Bi_{i}^{0} in trigonal Bi2PtSc6 (space group P31m) (27-atom cell) was studied in MS-PBEl, where its electronic density of states near the Fermi level (within about 0.4 eV) equals 0.909 states/eV per atom.
Within HSE06 hybrid DFT, orthorhombic GaV2Ti2S8(110) (space group Imm2) (4.8 Å film) (remark: doubtful: it includes the strain energy of another functional's geometry) is found to have a surface energy σ of 0.3 J m⁻².
orthorhombic Pd3S(100) (space group Cmcm) (11.0 Å film) was studied in v2-sregTM, where its E_vac − E_F equals 4.2 eV.
Within DFT-LDA, monoclinic Ni7Zr2(001) (space group C2/m) (6.0 Å film) (remark: doubtful: it includes the strain energy of another functional's geometry) is found to have a surface energy σ of 2.7 J m⁻².
Within HSE06 hybrid DFT, the (001) surface of NaMoF6 (space group Fm-3m) (12.6 Å film) (remark: doubtful) is found to have a calculated band gap of 1.6 eV.
BaSr3PBr5 (space group Imm2) was studied in MACE-MPA-0+D3(BJ) (machine-learned potential), where its elastic Debye temperature θ_D equals 201.4 K.
Within r2SCAN meta-GGA, a neutral In-on-Bi antisite in InAuCuBi (space group P3m1) (36-atom cell) is found to have an electronic density of states near the Fermi level (within about 0.4 eV) of 0.351 states/eV per atom.
Within vdW-DF3-opt2, Cu_{Ag} in orthorhombic Al5Ag2Sr (space group Immm) (1 in 8) is found to have an electronic density of states near the Fermi level (within about 0.4 eV) of 0.300 states/eV per atom.
Within r2SCAN meta-GGA, tetragonal AlBaGeF(101) (space group P4/nmm) (15.5 Å film) is found to have a surface energy σ of 0.7 J m⁻².
WMo2STe4Se (space group Cm) was studied in r2SCAN+rVV10, where its average nearest-neighbor distance around Se (CN = 3) equals 2.542 angstrom and its average nearest-neighbor distance around Te (CN = 3) equals 2.720 angstrom.
Rh_{Mg}^{0} (next to 8 Mg and 2 Rh) in triclinic Rh3LaMg9 (space group P-1) (26-atom cell, from the pure elements) was studied in MACE-MPA-0 (machine-learned potential), where its defect formation energy equals -0.9 eV.
S_{Te} in rhombohedral Hg2Cd2Se3Te (space group R3m) (1 in 4) was studied in vdW-DF2, where its calculated highest occupied to lowest unoccupied eigenvalue gap equals 0.000 eV.